Simulation summary

Crystal & Symmetry & Theory & Result \\
\hline
Co3Fe2Ge & P-3m1 & r2SCAN & r2SCAN saturation magnetization μ_0M_s 1.83 T \\
Mo2FeB2 & P4/mbm & r2SCAN & r2SCAN saturation magnetization μ_0M_s 0.00 T \\
Fe4CaB4 & P4_2/n & r2SCAN & r2SCAN saturation magnetization μ_0M_s 0.00 T \\
IrNi4 & I4/mmm & r2SCAN & r2SCAN saturation magnetization μ_0M_s 0.73 T; self-consistent anisotropy field Ba at the r2SCAN level -4.7 T; theoretical limit of the maximum energy product (self-consistent r2SCAN) 0 kJ/m³; self-consistent magnetic hardness factor κ at the r2SCAN level 0.00 \\
FeMn4Ge3 & P-31m & r2SCAN & r2SCAN saturation magnetization μ_0M_s 1.58 T \\
La2Mn2O3S2 & I4/mmm & r2SCAN & r2SCAN saturation magnetization μ_0M_s 0.00 T \\
FeAl (iron monoaluminide) & P4/mmm & r2SCAN & r2SCAN saturation magnetization μ_0M_s 0.00 T \\
CoNi4 & I4/mmm & r2SCAN & r2SCAN saturation magnetization μ_0M_s 1.03 T; theoretical limit of the maximum energy product (self-consistent r2SCAN) 210 kJ/m³ \\
Fe2Ni5Al & I4/mmm & r2SCAN & r2SCAN saturation magnetization μ_0M_s 1.03 T \\
PbFe3Si2 & P6/mmm & r2SCAN & r2SCAN saturation magnetization μ_0M_s 0.00 T \\